{"compound": "BaAg2Al2(100) surface", "space_group": "P4/nmm", "system": "6.9 Å slab", "method": "WC", "electronic DOS in a window of about ±0.2 eV centered on the Fermi energy [states/eV per atom]": 0.644}
{"compound": "FePt2", "system": "(10-10) film, about 13 Å thick, with Ru for the outermost Fe", "method": "HISS", "electronic DOS in a window of about ±0.2 eV centered on the Fermi energy [states/eV per atom]": 0.398, "spin polarisation in the vicinity of the Fermi level [%]": -40.60, "maximum spin magnetic moment on a single atom [Bohr magnetons]": 3.733}
{"compound": "RhPt2Al3", "space_group": "P4/mmm", "method": "HSE06", "electronic DOS in a window of about ±0.2 eV centered on the Fermi energy [states/eV per atom]": 0.285}
{"compound": "ScNiAl2(001) surface", "space_group": "Cmcm", "system": "10.0 Å slab", "method": "PBEsol", "electronic DOS in a window of about ±0.2 eV centered on the Fermi energy [states/eV per atom]": 0.655}
{"compound": "HfNb2Ge", "space_group": "Cmcm", "method": "r²SCAN", "electronic DOS in a window of about ±0.2 eV centered on the Fermi energy [states/eV per atom]": 0.574}
{"compound": "La2BiTe(101) surface", "space_group": "I41/amd", "system": "11.6 Å slab", "method": "LDA", "electronic DOS in a window of about ±0.2 eV centered on the Fermi energy [states/eV per atom]": 0.484}
{"compound": "MnCr2TaO8", "system": "(010) film, about 10 Å thick (on the ordered crystal's own axes), with Se for the outermost O", "method": "PBEsol", "electronic DOS in a window of about ±0.2 eV centered on the Fermi energy [states/eV per atom]": 0.443, "spin polarisation in the vicinity of the Fermi level [%]": 61.61, "maximum spin magnetic moment on a single atom [Bohr magnetons]": 2.635}
{"compound": "VTaCSe2", "space_group": "P3m1", "system": "2D sheet, 2 layers thick", "method": "MS-PBEl", "electronic DOS in a window of about ±0.2 eV centered on the Fermi energy [states/eV per atom]": 0.214}
{"compound": "La6CSb2(111) surface", "space_group": "Fm-3m", "system": "17.3 Å slab", "method": "HSE06", "electronic DOS in a window of about ±0.2 eV centered on the Fermi energy [states/eV per atom]": 0.946}
{"compound": "Hf4VC5(110) surface", "space_group": "I4/mmm", "system": "9.1 Å slab", "method": "r²SCAN", "electronic DOS in a window of about ±0.2 eV centered on the Fermi energy [states/eV per atom]": 0.223}
{"compound": "Ta6Ru5Rh", "system": "(100)-oriented film, thickness ≈ 12 Å, indexed as {110} in the underlying tetragonal cell, Co substituted for the outermost Ru", "method": "HSE06", "electronic DOS in a window of about ±0.2 eV centered on the Fermi energy [states/eV per atom]": 0.562}
{"compound": "La2Ni2In", "space_group": "P4/mbm", "method": "r2SCAN+rVV10", "electronic DOS in a window of about ±0.2 eV centered on the Fermi energy [states/eV per atom]": 0.663}
{"compound": "La3Y2", "space_group": "R-3m", "system": "(10-11) surface, 9.3 Å film", "method": "HSE06", "electronic DOS in a window of about ±0.2 eV centered on the Fermi energy [states/eV per atom]": 1.292}
{"compound": "RuPtP", "system": "(110)-oriented film, ca. 8 Å thick, outermost platinum exchanged for iridium", "method": "vdW-DF-cx", "electronic DOS in a window of about ±0.2 eV centered on the Fermi energy [states/eV per atom]": 0.774}
{"compound": "Nb(111) surface", "space_group": "Fd-3m", "system": "6.6 Å slab", "method": "PBEsol", "electronic DOS in a window of about ±0.2 eV centered on the Fermi energy [states/eV per atom]": 0.986}
{"compound": "ScS(10-10) surface", "space_group": "P63/mmc", "system": "12.3 Å slab", "method": "LDA", "electronic DOS in a window of about ±0.2 eV centered on the Fermi energy [states/eV per atom]": 0.674}